Compound, Case, Functional, Remark, Result
amorphous indium gallium zinc oxide with an atomic ratio of In:Ga:Zn = 1:3:2, "Zn atom (neighbours O at 1.95, 1.97, 1.98 and 2.13 Å; nearest metal Ga at 2.95 Å; 2.15 Å from the defect) at interstitial H (charge +1; as a hydroxyl; nearest metals Zn at 2.2 Å, Zn at 2.4 Å, In at 2.6 Å, Zn at 2.6 Å and Ga at 2.9 Å)", r2SCAN, "such values missed their lab check; a learned potential made the glass; the sign means little, as η is near 1", quadrupole coupling C_Q of ⁶⁷Zn 19.5 MHz; field-gradient asymmetry η 0.94
a-InGaZnO₄ (cooling rate 3 K/ps), "Zn atom (bonded to 4 O; 2.49 Å from the defect) at interstitial H (charge +1; as a hydroxyl; nearest metals Ga at 2.4 Å, Zn at 2.5 Å, In at 2.6 Å, In at 3.1 Å and Zn at 3.1 Å)", HSE06 on r²SCAN geometries, such values missed their lab check; a learned potential made the glass, quadrupole coupling C_Q of ⁶⁷Zn -33.8 MHz